First-principles data

With DFT-r2SCAN, we obtain for Ru2ZrGa (space group P4/mmm) a resistivity times mean free path along worst axis of 13.2 ×10⁻¹⁶ Ω m².

With r²SCAN+rVV10 shifted to the HSE06 gap, we obtain for RuBrF3 (space group Cmmm) a refractive index at 589 nm (along a) of 2.12, a refractive index at 589 nm (along b) of 2.11 and a refractive index at 589 nm (along c) of 2.36.

Calculations on RbPaSe2S (space group P4/mmm) with r²SCAN+rVV10 shifted to the HSE06 gap yield a theoretical onset above band gap of 0.06 eV, an onset of direct absorption at 10 per μm of 1.76 eV, a direct absorption at 589 nm of 30 per μm and an efficiency of an ideal solar cell 0.5 μm thick by direct absorption of 28.6 %.

Calculations on X1-lutetium oxyorthosilicate with DFT-r2SCAN yield an elastic constant (C11) of 242 GPa, an elastic constant (C12) of 127 GPa, an elastic constant (C13) of 29.3 GPa, an elastic constant (C22) of 300 GPa, an elastic constant (C23) of 110 GPa and an elastic constant (C33) of 208 GPa.

With DFT-r2SCAN, we obtain for SrCuAl2 (space group R3m) a volume of 22.9 Å³/atom.

With DFT-r2SCAN, we obtain for NaCuC2 (space group P4/mmm) a theoretical least direct gap of 1.14 eV.

Calculations on NiVSe4 (space group P2/m) with r²SCAN+rVV10 yield a field gradient Vzz (Ni) of -1.93 ×10²¹ V/m², a field gradient's asymmetry (Ni) of 0.52, a quadrupole coupling size (Ni) of 7.56 MHz, a highest NQR line (Ni) of 3.95 MHz, a field gradient Vzz (V) of 3.96 ×10²¹ V/m² and a field gradient's asymmetry (V) of 0.39.

Calculations on Zr4GaC2Bi (space group P-6m2) with DFT-r2SCAN yield an interband ε2 (0.5 eV) of 59, an interband ε2 (0.75 eV) of 46, an interband ε2 (1 eV) of 36, an interband ε2 (1.25 eV) of 27, an interband ε2 (1.5 eV) of 20 and an interband ε2 (2 eV) of 16.